First-principles data

* La3Pd2NiSn3 (P-62m): HSE12s calculated VBM–CBM gap 0.00 eV
* V2Ni2SrO8 (R-3), point defect Vac_Ni[0], simulation box of 52 atoms: DFT (r2SCAN) net spin magnetisation per cell 0.000 μB, maximum local spin moment 1.650 μB
* CsI2Br (cesium diiodobromide) (Pnma): r2SCAN+D4 V/N 44.1 A^3/atom
* In7P3AsSb3 (Cm): PBEsol+D3 calculated highest occupied to lowest unoccupied eigenvalue gap 0.000 eV